DFT results

We ran r2SCAN on HSE06 geometries on Ti on Al's site next to Zr on Al's site in wurtzite AlN (P63mc) (charge 0, spin 1, about Cs symmetry, nucleus: N with 2 Al at 1.83 Å, 1 Zr at 2.03 Å and 1 Ti at 2.10 Å, 2.1 Å from the atom with the most spin) (remark: the ground state is unsure; in a test radical the isotropic part was over 25% off the all-electron value) and found that its isotropic hyperfine parameter A_iso of ¹⁴N is -1.08 MHz and its nitrogen-14 anisotropic hyperfine parameter (A∥ − a)/2 is -1.23 MHz. When a H_i-N_B pair in h-boron nitride (at the measured lattice, charge -2, spin 1/2, about C1 symmetry, nucleus: N with 1 N at 1.35 Å and 2 B at 1.50 to 1.56 Å, part of the defect and with the most spin) is calculated with PBEsol on HSE06 geometries, the isotropic hyperfine parameter A_iso of ¹⁴N is 14.0 MHz, the nitrogen-14 anisotropic hyperfine parameter (A∥ − a)/2 is 25.1 MHz, the CQ(¹⁴N) is 3.66 MHz and the Voronoi spin population of the atom is 0.462 electrons.